* Ba2HfTaO6 (P4/mmm, no. 123): DFT-PBE unit cell dimension a 4.155 Å, c 8.320 Å, calculated density 8.442 g/cm³, mean nearest-neighbour distance 2.239 Å
* ordered Sc0.8In0.2N (Immm, no. 71), -1.6% isotropic strain within the (010) plane: DFT-PBE elastic strain energy 8.141 meV per atom, mean in-plane stress σ_∥ (positive = tensile) -6.833 GPa
* ordered Hf0.5Ti0.5I4 (C2, no. 5): MACE-MPA-0+D3(BJ) (machine-learned potential) compression modulus 10 GPa
* ordered PbZr0.5Ti0.5O3 (Pmm2, no. 25): DFT (LDA) (remark: doubtful) electron effective mass 0.86 m0
* NbMo2ReS8, two-dimensional structure, both in-plane lattice constants changed by +3%: DFT-PBE CBM depth below vacuum 4.9 eV
* CaCoZnIn3 (Cmcm, no. 63): DFT-PBE mean atomic volume 22 A^3/atom
* PbSi2 (P3m1): DFT-r2SCAN compression modulus 59 GPa
* SnPtS4 (P-3m1, no. 164), +2% isotropic strain within the (0001) plane: r2SCAN+rVV10 computed lowest direct band-gap energy E_dir 1.644 eV
* lithium aluminum telluride (R3m, no. 160): LAK electron effective mass 0.17 m0
* ordered AlAs0.25Sb0.75 (Amm2, no. 38): DFT-PBEsol electron effective mass 0.11 m0
* GeSi2N4 (Pm, no. 6), -0.75% isotropic strain within the (010) plane: GFN1-xTB (tight binding) mean atomic volume 12 A^3/atom
* ZrTaC2 (R-3m, no. 166), +3.6% [0001]/[1-100] shear strain: DFT-PBE density of states N(E) averaged over approximately E_F ± 0.2 eV 0.292 states/eV per atom, average electron speed at the Fermi level 7.102 10⁵ m/s, elastic strain energy 11.16 meV per atom, stress in shear 8.188 GPa
* ordered W0.25Mo0.75Se0.25Te1.75 (Pm, no. 6), (001) plane strained biaxially by +2.4%, remaining dimensions unchanged: rev-vdW-DF2 (remark: doubtful) elastic strain energy 14.38 meV per atom
* TiCoCu2 (P4mm, no. 99), (001) plane strained biaxially by +1.5%, remaining dimensions unchanged: DFT-r2SCAN (remark: doubtful: it includes the strain energy of another functional's geometry) elastic strain energy -1.062 meV per atom
* BaPbNb2O6 (P4mm, no. 99): DFT-PBEsol unit cell dimension a 5.753 Å, c 4.054 Å, calculated density 7.751 g/cm³, mean nearest-neighbour distance 2.176 Å, d_min(Nb–first shell) 2.018 Å, maximum first-shell bond length around niobium 2.036 Å
* Pd2SeTe, sheet: DFT-PBE density of states N(E) averaged over approximately E_F ± 0.2 eV 1.023 states/eV per atom